Relaxed structures from a DFT study of interstitial Be at the perfect screw dislocation in Si (Fd-3m)

They can include metastable forms and reference structures, such as a clean host or a free molecule. Learned potentials proposed many of the starting structures, and made any amorphous part.

The defect in the dipole's cell (BeSi576), relaxed in r2SCAN:
577
Lattice="20.3435 -18.8596 1.9249 19.8426 18.8596 -1.9245 0 0 15.3992" pbc="T T T"
Si 28.894 9.821 -0.965
Si 13.286 8.962 -0.68
Si 26.658 9.086 -0.747
Si 24.416 6 -0.583
Si 13.28 6.606 -0.621
Si 15.504 9.773 -0.55
Si 22.19 9.86 -0.552
Si 24.413 13.014 -0.581
Si 17.76 5.883 -0.468
Si 19.977 6.693 -0.467
Si 19.971 9.049 -0.501
Si 15.503 12.131 -0.514
Si 22.186 12.215 -0.492
Si 17.721 12.936 -0.445
Si 17.788 3.53 -0.332
Si 17.7 15.291 -0.312
Si 19.91 16.108 -0.294
Si 13.574 -0.453 0.05
Si 15.738 0.366 -0.031
Si 39.053 0.388 0.009
Si 19.845 18.459 -0.046
Si 5.594 0.44 0.082
Si 28.754 0.517 0.272
Si 24.672 -3.514 0.412
Si 13.511 -2.811 0.361
Si 5.484 2.783 0.363
Si 34.516 3.472 0.383
Si 32.294 2.647 0.502
Si 11.325 -3.701 0.644
Si 7.718 3.502 0.615
Si 11.312 -6.019 0.717
Si 26.944 -2.717 0.7
Si 7.712 5.875 0.715
Si 30.019 6.681 0.832
Si 29.151 -9.05 0.94
Si 29.15 -6.687 0.881
Si 30.027 9.038 0.912
Si 9.059 -6.681 1.039
Si 9.93 9.002 0.993
Si 27.768 6.028 1.149
Si 9.928 6.64 1.062
Si 31.362 -5.909 1.206
Si 27.771 3.711 1.211
Si 12.164 9.753 1.204
Si 25.546 9.856 1.228
Si 31.355 -3.535 1.304
Si 14.409 5.844 1.349
Si 25.546 12.219 1.295
Si 6.765 -2.664 1.377
Si 12.204 2.675 1.354
Si 25.525 3.016 1.423
Si 16.63 6.649 1.435
Si 23.31 6.736 1.377
Si 16.625 9.005 1.391
Si 23.312 9.087 1.357
Si 18.845 9.811 1.427
Si 14.381 12.911 1.401
Si 4.545 -3.484 1.498
Si 33.583 -2.804 1.54
Si 14.424 3.486 1.492
Si 21.098 5.917 1.464
Si 18.837 12.166 1.474
Si 21.054 12.974 1.46
Si 10.288 -0.55 1.604
Si 18.911 2.746 1.625
Si 21.12 3.561 1.59
Si 21.027 15.327 1.603
Be 25.439 -1.428 1.713
Si 33.455 -0.459 1.812
Si 25.486 0.742 1.821
Si 23.349 -0.305 1.874
Si 2.193 0.416 1.907
Si 12.408 0.352 1.884
Si 18.991 0.397 1.897
Si 35.683 0.359 1.91
Si 16.787 -0.427 1.953
Si 6.676 -0.34 2.03
Si 19.15 -16.121 2.179
Si 21.363 -15.307 2.203
Si 21.298 -3.5 2.213
Si 16.842 -2.779 2.189
Si 21.344 -12.953 2.337
Si 19.109 -6.681 2.347
Si 14.628 -3.586 2.292
Si 23.555 -2.736 2.327
Si 35.645 2.703 2.259
Si 4.358 3.569 2.29
Si 16.88 -12.215 2.372
Si 23.564 -12.155 2.417
Si 16.881 -9.854 2.425
Si 19.107 -9.044 2.387
Si 14.639 -5.941 2.422
Si 21.338 -5.87 2.37
Si 14.655 -13.024 2.458
Si 23.567 -9.799 2.456
Si 10.158 -2.773 2.511
Si 31.123 3.456 2.541
Si 12.418 -9.086 2.618
Si 25.791 -9.01 2.603
Si 12.423 -6.738 2.629
Si 25.809 -6.661 2.561
Si 28.1 -3.608 2.707
Si 8.813 2.864 2.663
Si 31.137 5.829 2.682
Si 28.054 -5.944 2.781
Si 28.737 0.491 2.769
Si 8.711 0.558 2.935
Si 28.895 9.831 2.892
Si 7.937 -5.865 3.031
Si 32.512 -6.756 3.127
Si 28.867 2.809 3.053
Si 11.06 5.842 3.056
Si 26.658 6.722 3.138
Si 26.663 9.079 3.132
Si 7.949 -3.496 3.153
Si 11.062 3.477 3.188
Si 13.284 6.631 3.236
Si 13.279 8.992 3.178
Si 30.281 -2.811 3.273
Si 24.422 5.972 3.302
Si 19.968 9.04 3.348
Si 15.504 9.781 3.302
Si 22.188 9.849 3.302
Si 15.497 12.137 3.337
Si 24.409 13.002 3.26
Si 24.431 3.624 3.419
Si 17.754 5.874 3.382
Si 19.973 6.684 3.383
Si 22.185 12.205 3.358
Si 17.715 12.944 3.408
Si 34.714 -3.592 3.456
Si 3.394 -2.717 3.481
Si 15.563 2.7 3.472
Si 22.239 2.772 3.529
Si 17.777 3.518 3.516
Si 17.692 15.3 3.543
Si 36.924 -2.784 3.553
Si 26.677 -0.489 3.558
Si 19.902 16.112 3.562
Si 3.238 -0.377 3.821
Si 20.111 -0.394 3.845
Si 36.865 -0.431 3.782
Si 15.609 0.358 3.827
Si 22.307 0.418 3.83
Si 39.073 0.386 3.833
Si 19.825 18.461 3.828
Si 13.384 -0.459 3.932
Si 32.462 0.343 3.857
Si 5.405 0.434 3.902
Si 22.49 -16.095 4.102
Si 18.021 -15.346 4.137
Si 17.965 -3.567 4.127
Si 20.178 -2.743 4.117
Si 30.339 -0.572 4.134
Si 13.496 -2.803 4.21
Si 5.47 2.791 4.215
Si 34.502 3.482 4.243
Si 18.001 -12.989 4.276
Si 24.686 -12.938 4.345
Si 20.223 -12.183 4.27
Si 20.221 -9.825 4.315
Si 15.761 -6.727 4.333
Si 22.448 -6.668 4.321
Si 17.981 -5.922 4.263
Si 24.691 -3.544 4.306
Si 13.528 -12.252 4.428
Si 15.757 -9.086 4.365
Si 22.444 -9.027 4.365
Si 24.677 -5.892 4.439
Si 32.277 2.671 4.379
Si 26.912 -12.167 4.522
Si 13.536 -9.895 4.496
Si 26.917 -9.817 4.545
Si 11.264 -3.526 4.458
Si 26.922 -2.75 4.476
Si 7.657 3.676 4.505
Si 11.27 -5.9 4.553
Si 7.671 5.993 4.586
Si 30.011 6.643 4.673
Si 29.153 -9.087 4.806
Si 29.166 -6.742 4.76
Si 30.018 9.009 4.755
Si 9.054 -6.666 4.898
Si 9.926 6.647 4.917
Si 9.938 8.999 4.859
Si 31.411 -6.044 5.048
Si 27.796 5.87 5.009
Si 31.442 -3.725 5.13
Si 27.795 3.489 5.094
Si 12.164 9.763 5.086
Si 25.531 9.876 5.077
Si 25.532 12.229 5.148
Si 6.774 -2.696 5.199
Si 12.213 2.646 5.232
Si 14.408 5.831 5.198
Si 23.308 6.727 5.239
Si 16.625 9.002 5.24
Si 23.309 9.081 5.214
Si 4.551 -3.501 5.336
Si 25.57 2.748 5.299
Si 14.432 3.468 5.345
Si 21.094 5.91 5.314
Si 16.629 6.643 5.286
Si 18.846 9.811 5.275
Si 18.841 12.168 5.321
Si 14.385 12.91 5.264
Si 21.06 12.98 5.307
Si 33.612 -2.819 5.395
Si 21.114 3.552 5.439
Si 21.037 15.335 5.449
Si 25.685 0.385 5.55
Si 8.691 0.526 5.457
Si 18.903 2.741 5.472
Si 33.647 -0.457 5.686
Si 6.57 -0.374 5.735
Si 18.976 0.39 5.721
Si 16.786 -0.433 5.752
Si 23.467 -0.396 5.751
Si 2.191 0.415 5.806
Si 35.814 0.36 5.764
Si 12.303 0.322 5.878
Si 19.157 -16.124 6.023
Si 21.37 -15.316 6.049
Si 16.835 -2.783 6.027
Si 14.623 -3.595 6.134
Si 21.302 -3.537 6.073
Si 23.521 -2.734 6.136
Si 35.663 2.701 6.099
Si 4.354 3.569 6.146
Si 21.349 -12.961 6.184
Si 16.876 -12.215 6.224
Si 19.098 -9.053 6.239
Si 19.097 -6.697 6.2
Si 21.317 -5.892 6.217
Si 14.653 -13.02 6.318
Si 23.57 -12.163 6.267
Si 16.876 -9.857 6.277
Si 23.567 -9.808 6.305
Si 14.636 -5.95 6.261
Si 12.406 -9.093 6.439
Si 25.798 -9.042 6.449
Si 12.412 -6.735 6.429
Si 25.803 -6.688 6.4
Si 8.822 2.747 6.371
Si 31.11 3.474 6.422
Si 28.045 -3.585 6.479
Si 10.168 -2.885 6.505
Si 31.128 5.845 6.542
Si 28.033 -5.933 6.616
Si 30.349 -0.597 6.659
Si 28.891 9.812 6.734
Si 10.27 -0.581 6.783
Si 7.92 -5.862 6.89
Si 11.043 5.835 6.906
Si 26.652 6.719 6.934
Si 32.511 -6.743 7.03
Si 7.919 -3.497 7.032
Si 30.274 -2.906 6.961
Si 28.899 2.743 7.048
Si 11.03 3.469 7.015
Si 13.287 8.959 7.026
Si 26.656 9.07 6.951
Si 24.439 5.913 7.133
Si 13.279 6.604 7.082
Si 24.412 13.013 7.12
Si 24.455 3.55 7.234
Si 17.76 5.88 7.233
Si 19.978 6.687 7.234
Si 19.971 9.045 7.198
Si 15.504 9.772 7.153
Si 22.19 9.858 7.152
Si 15.504 12.13 7.19
Si 22.186 12.214 7.21
Si 34.717 -3.596 7.318
Si 3.413 -2.717 7.323
Si 15.579 2.705 7.33
Si 17.72 12.938 7.257
Si 36.922 -2.781 7.418
Si 22.238 2.762 7.373
Si 17.788 3.525 7.369
Si 17.7 15.293 7.392
Si 19.91 16.112 7.408
Si 26.659 -0.408 7.642
Si 32.382 0.313 7.561
Si 22.285 0.409 7.615
Si 13.574 -0.455 7.747
Si 3.367 -0.375 7.68
Si 20.081 -0.405 7.677
Si 36.863 -0.431 7.679
Si 15.739 0.364 7.667
Si 39.053 0.39 7.706
Si 19.843 18.462 7.654
Si 5.594 0.44 7.784
Si 22.484 -16.092 7.963
Si 18.031 -15.339 7.98
Si 17.949 -3.566 7.976
Si 20.16 -2.754 7.954
Si 28.763 0.519 7.963
Si 18.008 -12.986 8.122
Si 20.227 -12.181 8.116
Si 17.969 -5.922 8.112
Si 24.661 -3.517 8.118
Si 13.511 -2.813 8.059
Si 5.484 2.783 8.064
Si 34.515 3.468 8.082
Si 24.688 -12.936 8.205
Si 20.223 -9.826 8.162
Si 15.751 -9.083 8.216
Si 22.445 -9.024 8.211
Si 15.749 -6.726 8.185
Si 22.443 -6.668 8.165
Si 32.296 2.643 8.199
Si 13.518 -12.233 8.281
Si 13.522 -9.868 8.345
Si 24.668 -5.875 8.269
Si 11.325 -3.704 8.342
Si 26.882 -2.715 8.269
Si 7.717 3.502 8.317
Si 26.905 -12.143 8.422
Si 26.913 -9.796 8.424
Si 11.311 -6.023 8.416
Si 7.711 5.875 8.42
Si 30.012 6.669 8.533
Si 29.156 -6.708 8.598
Si 30.022 9.028 8.612
Si 29.152 -9.065 8.658
Si 9.058 -6.688 8.738
Si 9.928 9.005 8.708
Si 27.76 6.001 8.849
Si 9.926 6.642 8.772
Si 31.366 -5.916 8.908
Si 27.744 3.681 8.916
Si 12.163 9.754 8.908
Si 25.546 9.851 8.924
Si 31.362 -3.541 9.002
Si 25.547 12.215 8.992
Si 6.765 -2.665 9.077
Si 12.205 2.671 9.055
Si 14.41 5.842 9.05
Si 16.63 6.648 9.134
Si 23.321 6.711 9.066
Si 16.625 9.004 9.091
Si 23.317 9.07 9.051
Si 18.844 9.812 9.124
Si 14.38 12.912 9.104
Si 4.545 -3.484 9.197
Si 33.588 -2.807 9.242
Si 25.558 2.79 9.178
Si 14.424 3.484 9.191
Si 21.102 5.908 9.161
Si 18.837 12.168 9.173
Si 21.053 12.98 9.157
Si 10.289 -0.552 9.304
Si 18.913 2.739 9.324
Si 21.124 3.551 9.285
Si 21.027 15.331 9.302
Si 33.468 -0.461 9.509
Si 25.502 0.428 9.487
Si 23.337 -0.383 9.597
Si 12.41 0.349 9.584
Si 2.192 0.419 9.607
Si 18.986 0.388 9.594
Si 35.692 0.36 9.609
Si 16.782 -0.431 9.651
Si 6.676 -0.341 9.729
Si 19.15 -16.119 9.877
Si 21.363 -15.305 9.902
Si 21.286 -3.54 9.915
Si 16.839 -2.784 9.889
Si 21.344 -12.95 10.036
Si 19.093 -6.701 10.045
Si 14.626 -3.59 9.992
Si 23.495 -2.722 9.966
Si 35.648 2.704 9.958
Si 4.358 3.575 9.99
Si 16.877 -12.221 10.071
Si 23.564 -12.15 10.117
Si 16.875 -9.862 10.124
Si 19.097 -9.057 10.086
Si 14.636 -5.944 10.122
Si 21.312 -5.894 10.062
Si 14.653 -13.027 10.157
Si 23.567 -9.792 10.154
Si 25.796 -6.635 10.243
Si 10.16 -2.776 10.21
Si 31.148 3.481 10.242
Si 12.414 -9.091 10.318
Si 25.788 -8.99 10.3
Si 12.421 -6.743 10.328
Si 28.039 -3.5 10.327
Si 28.03 -5.869 10.445
Si 8.814 2.861 10.363
Si 31.149 5.846 10.383
Si 28.791 0.558 10.489
Si 8.712 0.556 10.635
Si 28.894 9.83 10.591
Si 7.938 -5.868 10.73
Si 32.51 -6.755 10.831
Si 28.898 2.865 10.758
Si 11.062 5.838 10.757
Si 26.658 6.721 10.832
Si 26.663 9.078 10.829
Si 7.95 -3.499 10.852
Si 30.25 -2.78 10.941
Si 11.063 3.474 10.89
Si 13.284 6.63 10.936
Si 13.28 8.993 10.879
Si 24.43 5.95 10.99
Si 19.969 9.042 11.043
Si 15.504 9.781 11.002
Si 22.187 9.854 10.987
Si 15.497 12.138 11.038
Si 22.185 12.208 11.05
Si 24.41 13.003 10.956
Si 24.44 3.598 11.092
Si 17.754 5.874 11.078
Si 19.972 6.686 11.075
Si 17.715 12.945 11.107
Si 34.709 -3.592 11.161
Si 3.395 -2.715 11.18
Si 15.563 2.698 11.171
Si 22.237 2.778 11.232
Si 17.776 3.518 11.21
Si 17.692 15.301 11.243
Si 36.921 -2.783 11.257
Si 19.902 16.114 11.262
Si 26.751 -0.322 11.393
Si 3.239 -0.375 11.521
Si 20.101 -0.396 11.547
Si 36.866 -0.429 11.484
Si 15.61 0.356 11.527
Si 22.286 0.427 11.503
Si 39.074 0.388 11.534
Si 19.825 18.462 11.529
Si 13.385 -0.461 11.632
Si 5.405 0.436 11.6
Si 32.489 0.353 11.554
Si 22.49 -16.091 11.802
Si 18.024 -15.343 11.836
Si 17.962 -3.567 11.83
Si 20.173 -2.747 11.809
Si 30.369 -0.551 11.825
Si 13.498 -2.804 11.91
Si 5.471 2.793 11.914
Si 34.513 3.488 11.945
Si 18.003 -12.987 11.975
Si 24.686 -12.931 12.045
Si 20.225 -12.179 11.97
Si 20.223 -9.821 12.014
Si 15.761 -6.725 12.035
Si 22.445 -6.656 12.014
Si 17.981 -5.922 11.964
Si 24.643 -3.484 11.959
Si 13.536 -12.242 12.128
Si 15.759 -9.082 12.065
Si 22.446 -9.016 12.063
Si 24.667 -5.847 12.121
Si 26.849 -2.636 12.092
Si 32.291 2.68 12.078
Si 26.91 -12.153 12.221
Si 13.54 -9.888 12.197
Si 26.912 -9.797 12.242
Si 11.265 -3.526 12.158
Si 7.657 3.679 12.201
Si 11.271 -5.901 12.253
Si 7.671 5.997 12.281
Si 29.141 -6.672 12.443
Si 30.018 6.655 12.373
Si 29.138 -9.038 12.499
Si 9.933 9.015 12.542
Si 30.022 9.018 12.455
Si 9.054 -6.666 12.597
Si 9.924 6.658 12.607
Si 31.4 -6.024 12.741
Si 27.8 5.894 12.711
Si 31.403 -3.705 12.814
Si 27.801 3.52 12.798
Si 12.16 9.772 12.78
Si 25.532 9.881 12.773
Si 25.533 12.233 12.846
Si 6.775 -2.696 12.897
Si 12.216 2.643 12.931
Si 14.41 5.83 12.896
Si 23.298 6.751 12.906
Si 16.627 9.002 12.938
Si 23.305 9.098 12.897
Si 4.553 -3.501 13.034
Si 25.557 2.831 13.016
Si 14.434 3.468 13.044
Si 21.09 5.925 13.008
Si 16.63 6.644 12.983
Si 18.848 9.811 12.972
Si 18.842 12.168 13.019
Si 14.381 12.914 12.961
Si 21.062 12.979 13.003
Si 33.589 -2.812 13.09
Si 21.106 3.571 13.127
Si 21.038 15.334 13.146
Si 8.692 0.527 13.155
Si 18.901 2.749 13.167
Si 25.647 0.498 13.32
Si 33.649 -0.452 13.392
Si 6.571 -0.373 13.433
Si 23.453 -0.366 13.429
Si 18.972 0.399 13.418
Si 16.785 -0.43 13.456
Si 2.191 0.416 13.506
Si 35.816 0.362 13.469
Si 12.305 0.32 13.578
Si 19.159 -16.121 13.723
Si 21.372 -15.312 13.749
Si 16.836 -2.78 13.73
Si 14.625 -3.592 13.838
Si 21.305 -3.523 13.772
Si 23.523 -2.706 13.833
Si 35.668 2.703 13.802
Si 4.355 3.571 13.844
Si 21.352 -12.955 13.885
Si 16.881 -12.21 13.924
Si 19.103 -9.047 13.939
Si 19.103 -6.69 13.9
Si 21.325 -5.88 13.917
Si 14.658 -13.014 14.019
Si 23.572 -12.152 13.967
Si 16.88 -9.852 13.977
Si 23.569 -9.794 14.004
Si 14.639 -5.946 13.963
Si 12.41 -9.087 14.14
Si 25.797 -9.014 14.146
Si 12.414 -6.73 14.13
Si 25.795 -6.646 14.088
Si 8.822 2.749 14.067
Si 31.113 3.474 14.119
Si 27.994 -3.454 14.158
Si 10.169 -2.883 14.204
Si 31.129 5.848 14.24
Si 28.009 -5.841 14.307
Si 30.342 -0.58 14.345
Si 10.27 -0.579 14.483
Si 7.921 -5.859 14.589
Si 11.044 5.838 14.595
Si 26.652 6.74 14.634
Si 32.503 -6.732 14.724
Si 7.92 -3.495 14.731
Si 30.257 -2.881 14.663
Si 28.896 2.746 14.745
Si 11.031 3.471 14.709
Si 24.402 3.667 14.891
Si 34.706 -3.592 15.012
Si 3.414 -2.718 15.021
Si 15.58 2.708 15.03
Si 36.915 -2.782 15.114
Si 22.222 2.798 15.064
Si 32.375 0.323 15.262
Si 22.291 0.445 15.293
Si 3.368 -0.375 15.378
Si 20.087 -0.38 15.375
Si 36.862 -0.432 15.383
Si 26.594 -0.303 15.36
Si 20.17 -2.728 15.648
Si 22.485 -16.091 15.663
Si 18.035 -15.336 15.682
Si 17.958 -3.556 15.679
Si 18.011 -12.982 15.823
Si 20.231 -12.176 15.817
Si 17.978 -5.913 15.813
Si 24.689 -12.933 15.903
Si 20.228 -9.818 15.863
Si 15.755 -9.079 15.916
Si 22.451 -9.015 15.915
Si 15.756 -6.72 15.887
Si 22.453 -6.653 15.869
Si 13.521 -12.231 15.981
Si 13.525 -9.865 16.045
Si 24.686 -5.877 15.992
Si 26.906 -12.138 16.116
Si 26.914 -9.788 16.116
